Task: estimate the GGA-PBEsol result for manganese on the nickel site (MnNi) (next to 1 Pd and 6 Te) in CoPdNi2Te6 (#146) (1-in-6 replacement).
Answer: density of states within about 0.4 eV of the Fermi level 0.658 states/eV per atom, spin polarisation near the Fermi level -5.17 %, net spin moment of the cell 2.58 μB and largest spin moment on one atom 2.527 μB